Simulation summary

## amorphous SiO2 with 4.1 OH per nm², (cyclopentadienyl)trimethoxohafnium adsorbed on a full inhibitor layer of (dimethylamino)trimethylsilane (bound by SiMe3(NMe2) + H* → SiC3H9* + C2H7N; 2.8 per nm²), less one molecule per cell,, 1.45 nm² cell, gas at 10 Pa
transition-state theory on r²SCAN+rVV10 results
remark: not checked against measurements; one patch of a glass that a learned potential made; the slab has a lower form; with estimated vibrations
log₁₀ of the equilibrium fractional surface coverage of the undissociated molecule at 250 °C, reactions excluded: -8.1

## bond-breaking step that turns adsorbed CHOH into adsorbed HCO plus hydrogen adatom on Co/Si-terminated CoSi(100)
rev-vdW-DF2 results
oxygen-hydrogen distance in the activated complex (bond being broken): 1.38 Å
abs(ν_imag) at the TS, rigid slab: 1145 cm^-1
q_ads(TS), net Bader charge: -0.20 e
ΔZPE‡ (forward): -0.21 eV

## amorphous 1:2:1 indium-gallium-zinc oxide, O atom (bonded to 2 In, 1 Ga and 1 Zn; to 1 In, 1 Ga and 1 Zn without the defect; 2.58 Å from the defect) at an O vacancy holding two H (charge +2; as one H on metal and a hydroxyl; the missing O was bonded to 2 In, 1 Ga and 1 Zn; nearest metals Zn at 2.0 Å, Ga at 2.1 Å, In at 2.5 Å, In at 2.9 Å and Ga at 3.2 Å)
HSE06 on r²SCAN geometries results
remark: such values missed their lab check; a learned potential made the glass
oxygen-17 quadrupolar coupling C_Q: 1.73 MHz

## fully passivated Si(100)-2×1 with one NH2 on each dimer atom along one side of the row and one H on each along the other, band of the rock of NH2 bonded to Si (4 modes per cell) at the reacting site before the step N-H* + HfCl4 → N-HfCl3* + HCl, A_cell = 1.2 nm²
r²SCAN+rVV10 results
remark: not checked against measurements; this method's intensities are noisy on Si and Ge, and weak ones by twofold or more
per-cell infrared absorption intensity for light polarized normal to the surface: 0.7 km/mol

## CH3C(C)N* on Mo(321)
rev-vdW-DF2 results
d_min(C–Mo), adsorbate C to surface Mo: 2.14 Å
d_min(N–Mo), adsorbate N to surface Mo: 1.94 Å
longest intra-adsorbate C-C bond length: 1.50 Å
length of the C–H bond in the adsorbed state: 1.10 Å
length of the C–N bond in the adsorbed state: 1.37 Å

## an isolated pair of neutral Sc and Rh atoms, lowest electronic state found, head-on collision, by centre-of-mass energy
scalar-relativistic ωB97M-V results
remark: not checked against measurements
distance of closest approach at 1 eV: 1.552 Å
distance of closest approach at 3 eV: 1.503 Å
distance of closest approach at 10 eV: 1.390 Å
distance of closest approach at 30 eV: 1.229 Å
distance of closest approach at 100 eV: 1.007 Å
distance of closest approach at 300 eV: 0.800 Å

## gaseous zirconium tetrafluoride (ZrF4), Zr atom (bonded to 4 F), isolated molecule
HSE06 ΔSCF on r²SCAN+rVV10 geometries results
remark: its lab check passed, but lacked some of these elements; less sure for a transition metal in a compound
ΔEB(Zr 3d5/2) relative to Zr bound to 4 Cl in ZrCl4(g): 1.42 eV

## Mg-substituted SrTiO3 perovskite (1 Mg replacing Ti, 1 O vacancy, 8-f.u. cell), most favorable arrangement found, P1 symmetry, no external stress
r²SCAN+rVV10 results
remark: not checked against measurements; its symmetry isn't settled
theoretical band-gap energy: 2.13 eV